[DFT (r2SCAN)] tetragonal AgAl2AsSe2 (space group I-4m2): second-order elastic constant C13 = 51.50 GPa, second-order elastic constant C33 = 91.14 GPa, second-order elastic constant C44 = 24.07 GPa, ν_VRH = 0.336, aggregate compressional wave velocity V_P = 4.591 km s⁻¹, polycrystalline transverse sound velocity = 2.281 km s⁻¹
[DFT-PBEsol] monoclinic In2Al6AsPSb6 (space group Cm), -3% biaxial strain in the (001) plane: E(ε) − E(0) = 19.05 meV atom⁻¹, mean in-plane stress (negative in compression) = -3.642 GPa
[DFT (LDA)] cubic Sr6In2O (space group Fm-3m), +1% uniaxial strain along [111], other dimensions held: DOS within ~0.2 eV of E_F = 1.236 states/eV per atom
[MACE-MPA-0 (machine-learned potential)] FeCu2Al4 (space group R3m): V/N = 13.8 Å3/atom
[DFT-PBEsol] orthorhombic ReRu3Co2 (space group Amm2), on the lattice of MnRu3Co2: DOS within ~0.2 eV of E_F = 0.911 states/eV per atom
[DFT (r2SCAN)] orthorhombic Yb2AgAuIn4 (space group Amm2), +3% uniaxial strain along [010]: unit cell dimension a = 7.383 Å, lattice parameter b = 4.739 Å, lattice parameter c = 10.79 Å, mass density = 9.772 g/cm^3, mean NN distance = 2.893 Å, shortest Ag nearest-neighbour distance = 2.825 Å
[HSE06+D3(BJ)] hexagonal WTa2S4Se2 (space group P-6m2), -4.5% biaxial strain in the (0001) plane, other dimensions held: DOS within ~0.2 eV of E_F = 0.348 states/eV per atom
[PET-OMat-S (machine-learned potential)] Hf2InN (space group R-3m): bulk modulus K = 138 GPa
[MACE-MPA-0 (machine-learned potential)] rhombohedral Ca3SeO6 (space group R-3): formation energy per atom = -2.30 eV per atom
[DFT (r2SCAN)] rhombohedral Y4C2SeS (space group R3m): unit cell dimension a = 3.709 Å, lattice parameter c = 79.49 Å, mass density = 5.162 g/cm^3, mean NN distance = 2.618 Å
[DFT (r2SCAN)] trigonal YSc4AlN6 (space group P3m1): θ_D from elastic constants = 820.1 K
[DFT (r2SCAN)] CrB-type ScSi (space group Cmcm): V/N = 18.1 Å3/atom
[PET-OMat-S+D3(BJ) (machine-learned potential)] triclinic C2H6N10S2 (space group P-1): V/N = 10.6 Å3/atom
[DFT-PBEsol] monoclinic RbH3Cu2S2O10 (space group C2/m) (remark: not the ground state): m_h* (harmonic average over directions) = 3.282 m₀, largest on-site spin moment = 0.649 Bohr magnetons
[MACE-MPA-0 (machine-learned potential)] monoclinic BaSr3Pt4Te4 (space group C2/m), +1% uniaxial strain along [010]: E(ε) − E(0) = 0.442 meV atom⁻¹, σ (uniaxial, tension positive) = 0.512 GPa
[PET-OMAD-S (machine-learned potential)] hexagonal ZrTaAl (space group P6_3/mmc): isotropic shear modulus μ (Hill approximation) = 51.76 GPa, Hill-averaged Young's modulus = 137.0 GPa, second-order elastic constant C11 = 205.5 GPa, second-order elastic constant C12 = 129.4 GPa, second-order elastic constant C13 = 46.70 GPa, second-order elastic constant C33 = 309.3 GPa